Computed values

DFT-PBEsol gives monoclinic WHfSiGe3 (C2) a computed energy gap of 0.00 eV. DFT-HSE06 predicts that tetragonal TaMnAl2 (P4/mmm) (remark: doubtful: it relaxed to a cell whose proportions differ from the given one's by over 8%) has a computed energy gap of 0.00 eV. HSE06@PBE predicts that tetragonal PtS (P42/mmc) ((001) in-plane biaxial strain of -0.75%) has a computed energy gap of 1.49 eV. As measured, unstrained PtS (P42/mmc) has an optical gap of 0.8 eV (298 K). DFT-PBEsol gives monoclinic InGa2NAsP (Pm) (cell parameters taken from InAl2NAsP) a computed energy gap of 0.00 eV. DFT-PBEsol gives tetragonal V4Nb5 (I4/mmm) a computed energy gap of 0.00 eV. DFT-HSE06 gives trigonal SnGe8Si3 (P3m1) a computed energy gap of 0.21 eV. HSE03 predicts that hexagonal Hf3Sn (P63/mmc) has a computed energy gap of 0.00 eV. DFT-HSE06 gives PbSnMgTe3 (Imm2) (+2% biaxial strain in the (100) plane) a computed energy gap of 0.31 eV.